| crystal | system | method | calculated bandgap [eV] |
|---|---|---|---|
| Nb | film with its surfaces parallel to the (111) planes, about 8 Å thick, with Ta for the outermost Nb | r2SCAN | 0.00 |